DFT results

r²SCAN-D4/SMD//B3LYP-D4 predicts that the aqueous oxidation of the Si-C bond of Si(OH)3-CH2SiH3 (a cluster model of SiC or SiCO) by H2SO5 (stepwise oxidation mechanism, with 3 additional explicit waters, etchant as a preformed complex at 1 M) (remark: this method missed its lab check; the change with temperature is unreliable) has a log10(k$_{Eyring}$/s⁻¹) per bond at 80 °C with 1 mol/L pre-associated etchant of -2.1 and a log10(k$_{Eyring}$/s⁻¹) per bond at 130 °C with 1 mol/L pre-associated etchant of -1.5.
PBE0-D3(BJ)/SMD//B3LYP-D4 gives the reaction in which HCl cleaves the Sn–N bond of Sn(OH)$_3$-NHSn(OH)$_3$, a model fragment of an oxidised tin nitride surface, in an aqueous medium (1 M pre-complexed etchant, +3 explicit H2O, new metal-ligand bond forms first) (remark: this method missed its lab check; the change with temperature is unreliable; the metal has fewer neighbors than in many solids, so may react far more easily than its film; the metal may hold too few waters; ωB97M-V's barriers on metals are below measured ones; forms with a further bridge, which can be much lower, were left out) a log10(k$_{Eyring}$/s⁻¹) per bond at 80 °C with 1 mol/L pre-associated etchant of 5.3.
ωB97M-V/C-PCM//B3LYP-D4 gives the aqueous cleavage of the Ge-N bond of Ge(OH)3-NHGeH3 (a cluster model of germanium oxynitride) by F⁻ (3 further explicit waters, etchant at 1 mol/L, associative path) (remark: this method missed its lab check; the change with temperature is unreliable) a log10(k$_{Eyring}$/s⁻¹) per bond at 80 °C with 1 mol/L etchant of 4.5.
PBE0-D3(BJ)/SMD//B3LYP-D4 gives the aqueous cleavage of the Si-Si bond of SiH2(OH)-SiH(SiH3)2 (a cluster model of silicon) by HF (3 further explicit waters, etchant at 1 mol/L, associative path) (remark: this method missed its lab check; the change with temperature is unreliable) a log10(k$_{Eyring}$/s⁻¹) per bond at 80 °C with 1 mol/L etchant of 0.9.
PBE0-D3(BJ)/SMD//B3LYP-D4 predicts that the aqueous cleavage of the Si-O bond of Si(OSiH3)F2-OSiH3 (a cluster model of SiO2) by HO2⁻ (keeping its O-O bond) (3 further explicit waters, etchant at 1 mol/L, associative path) (remark: this method missed its lab check; the change with temperature is unreliable) has a log10(k$_{Eyring}$/s⁻¹) per bond at 80 °C with 1 mol/L etchant of 2.5.
r²SCAN-D4/SMD//B3LYP-D4 gives the aqueous cleavage of the Zn-O bond of Zn(OH)(H2O)2-OIn(OH)2(H2O) (a cluster model of an oxide of In, Ga, Zn or Sn, such as IGZO or ITO) by H2O2 (keeping its O-O bond) (explicit solvation by 3 further H2O, 1 mol dm⁻³ etchant, mechanism in which the metal first coordinates the new ligand) (remark: this method missed its lab check; the change with temperature is unreliable; the metal has fewer neighbors than in many solids, so may react far more easily than its film; the metal may hold too few waters; ωB97M-V's barriers on metals are below measured ones; forms with a further bridge, which can be much lower, were left out) a log10(k$_{Eyring}$/s⁻¹) per bond at 80 °C with 1 mol/L etchant of 8.4.
LC-ωPBE-D3(BJ)/SMD//B3LYP-D4 predicts that Ge–O bond cleavage in GeF$_3$-OSiH$_3$ (a cluster model of SiGe oxide) by HF and H$_3$O⁺ in aqueous solution (3 more waters included explicitly, 1 mol dm⁻³ etchant with its components already associated, proceeds associatively) (remark: this method missed its lab check; the change with temperature is unreliable; rough, as its top isn't a saddle) has a log10(k$_{Eyring}$/s⁻¹) per bond at 80 °C with 1 mol/L pre-associated etchant of 4.9.
LC-ωPBE-D3(BJ)/SMD//B3LYP-D4 gives the aqueous cleavage of the Si-N bond of Si(NHSiH3)3-NH2 (a cluster model of silicon nitride) by H2PO4⁻ (3 further explicit waters, etchant at 1 mol/L, associative path) (remark: this method missed its lab check; the change with temperature is unreliable; ωB97M-V's Si-N barriers are far below those from measured etch rates) a log10(k$_{Eyring}$/s⁻¹) per bond at 80 °C with 1 mol/L etchant of 6.0 and a log10(k$_{Eyring}$/s⁻¹) per bond at 160 °C with 1 mol/L etchant of 5.3.